With r2SCAN, we obtain for Ti₃IrGa₂ [P4/mmm] an ε′(633 nm) of -1.5 and an absorptive part ε_2 of the complex permittivity for 633 nm light of 24.

Calculations on Ca₆Mg₂N [Fm3̄m] with r2SCAN yield an ε′(633 nm) of -5.9 and an absorptive part ε_2 of the complex permittivity for 633 nm light of 7.4.

With r2SCAN, we obtain for Ag₃Sn₄ [C2/m] an ε′(633 nm) of -26 and an absorptive part ε_2 of the complex permittivity for 633 nm light of 18.

Calculations on ScGa₆Al [P4/mmm] with r2SCAN yield an ε′(633 nm) of -36 and an absorptive part ε_2 of the complex permittivity for 633 nm light of 36.

With r2SCAN, we obtain for CuNi₂Te₄ [Fd3̄m] an ε′(633 nm) of -1.5 and an absorptive part ε_2 of the complex permittivity for 633 nm light of 14.

With r2SCAN+rVV10, we obtain for Sr₃Pd₂Sb₄ [C2/m] an ε′(633 nm) of 6.7 and an absorptive part ε_2 of the complex permittivity for 633 nm light of 18.

Calculations on ordered Hg₀.₇₅Zn₀.₂₅Se [I4̄2m] with r2SCAN+rVV10 yield an ε′(633 nm) of 10 and an absorptive part ε_2 of the complex permittivity for 633 nm light of 3.9.

With r2SCAN, we obtain for YFe₄P₁₂ [Im3̄] an ε′(633 nm) of 23 and an absorptive part ε_2 of the complex permittivity for 633 nm light of 15.

Calculations on TiV₂W₅ [I4/mmm] with r2SCAN yield an ε′(633 nm) of -1.2 and an absorptive part ε_2 of the complex permittivity for 633 nm light of 25.

With r2SCAN+rVV10, we obtain for KThPt₂Sb₂ [P3̄m1] an ε′(633 nm) of -2.3 and an absorptive part ε_2 of the complex permittivity for 633 nm light of 14.

With r2SCAN, we obtain for LiCu₂O₃ [Pmmn] an ε′(633 nm) of 5.8 and an absorptive part ε_2 of the complex permittivity for 633 nm light of 8.5.

Calculations on Sc₆MgNi₂ [Immm] with r2SCAN yield an ε′(633 nm) of -3.4 and an absorptive part ε_2 of the complex permittivity for 633 nm light of 16.

Calculations on CaLaCu₁₀ [Pmmm] with r2SCAN yield an ε′(633 nm) of -8.3 and an absorptive part ε_2 of the complex permittivity for 633 nm light of 9.6.

With r2SCAN, we obtain for Ca₃LaSn₁₂ [P4/mmm] an ε′(633 nm) of -28 and an absorptive part ε_2 of the complex permittivity for 633 nm light of 21.

With r2SCAN+rVV10, we obtain for Ca₄InSnP₂ [Amm2] an ε′(633 nm) of 6.9 and an absorptive part ε_2 of the complex permittivity for 633 nm light of 10.

Calculations on Sr₃Mg₂Ga₉ [Immm] with r2SCAN yield an ε′(633 nm) of 5.2 and an absorptive part ε_2 of the complex permittivity for 633 nm light of 31.

Calculations on HfCu₂Au₂ [R3̄m] with r2SCAN yield an ε′(633 nm) of 1.1 and an absorptive part ε_2 of the complex permittivity for 633 nm light of 15.

Calculations on MnFe3 [Fm-3m] with r2SCAN yield an ε′(633 nm) of 0.79 and an absorptive part ε_2 of the complex permittivity for 633 nm light of 13.

With r2SCAN, we obtain for FeNi₄Pt₄ [I4/mmm] an ε′(633 nm) of -16 and an absorptive part ε_2 of the complex permittivity for 633 nm light of 28.

With r2SCAN+rVV10, we obtain for Bi₃Se₄ [R3̄m] an ε′(633 nm) of 23 and an absorptive part ε_2 of the complex permittivity for 633 nm light of 12.

With r2SCAN, we obtain for Cu6Zn6In [Immm] an ε′(633 nm) of -31 and an absorptive part ε_2 of the complex permittivity for 633 nm light of 27.

Calculations on La₆ZnGe [I4/mmm] with r2SCAN yield an ε′(633 nm) of -9.9 and an absorptive part ε_2 of the complex permittivity for 633 nm light of 25.

With r2SCAN, we obtain for Ti₂CrRh [P4/mmm] an ε′(633 nm) of 1.7 and an absorptive part ε_2 of the complex permittivity for 633 nm light of 25.

Calculations on BaBi₂CuS₄ [Cmcm] with r2SCAN+rVV10 yield an ε′(633 nm) of 17 and an absorptive part ε_2 of the complex permittivity for 633 nm light of 6.8.

With r2SCAN, we obtain for CoPd₃ [R3̄m] an ε′(633 nm) of -14 and an absorptive part ε_2 of the complex permittivity for 633 nm light of 22.

With r2SCAN, we obtain for HfFeSi₂ [Pnma] an ε′(633 nm) of 14 and an absorptive part ε_2 of the complex permittivity for 633 nm light of 32.

With r2SCAN, we obtain for Sc6ZnP2S3 [C2/m] an ε′(633 nm) of -1.3 and an absorptive part ε_2 of the complex permittivity for 633 nm light of 8.7.

Calculations on Tb₂RuGe₂ [C2/m] with r2SCAN yield an ε′(633 nm) of 6.0 and an absorptive part ε_2 of the complex permittivity for 633 nm light of 16.

Calculations on Nb₆MoPt [I4/mmm] with r2SCAN yield an ε′(633 nm) of -10 and an absorptive part ε_2 of the complex permittivity for 633 nm light of 31.

Calculations on Sr₃Pd₂Ga₉ [Immm] with r2SCAN yield an ε′(633 nm) of -4.8 and an absorptive part ε_2 of the complex permittivity for 633 nm light of 22.

With r2SCAN, we obtain for Hf₄CuInN₂ [P6̄m2] an ε′(633 nm) of -2.0 and an absorptive part ε_2 of the complex permittivity for 633 nm light of 18.

Calculations on Ni₃Ge [Fm3̄m] with r2SCAN yield an ε′(633 nm) of -3.9 and an absorptive part ε_2 of the complex permittivity for 633 nm light of 13.